First-principles data

| compound | symmetry | case | method | remark | result | observed |
|---|---|---|---|---|---|---|
| Mn2CuPb | F-43m, No. 216 | - | PET-OMat-S (machine-learned potential) | - | formation energy per atom 0.50 eV atom⁻¹ | - |
| Ga3AlN4 | P3m1, No. 156 | uniaxial [0001] strain of +1.6%, laterally clamped | HSE06@PBE | - | calculated electronic band gap 3.39 eV | Al0.25Ga0.75N (alloy, amorphous): optical gap = 4.1 eV (film, from transmission cutoff near 300 nm, UV-visible transmission) |
| LiSc2BiO6 | R3, No. 146 | -0.75% biaxial strain parallel to (0001) | GGA-PBEsol | doubtful | hole conductivity effective mass (directional harmonic mean) 1.929 m0 | - |
| YLiO2 | P6_3/mmc, No. 194 | - | GGA-PBEsol | - | me* 0.49 m0 | - |
| BaYbFe4O7 | I-4 | - | r²SCAN | - | unit cell dimension a 6.223 Å; c lattice constant 9.094 Å; crystal density 6.090 g/cc; average distance from each atom to its closest neighbor 2.002 Å | - |
| ScPt5As | P4/mmm, No. 123 | - | MACE-MPA-0 (machine-learned potential) | without LO-TO splitting | top zone-centre optical mode 243 1/cm | - |
| SrCa3Mg4 | P4/mmm, No. 123 | - | PET-OMat-S (machine-learned potential) | without LO-TO splitting | top zone-centre optical mode 191 1/cm | - |
| Pb4STe3 | P4/mmm, No. 123 | uniaxial [001] strain of +1% | PET-OMat-S (machine-learned potential) | - | average volume per atom 33.7 A^3/atom | - |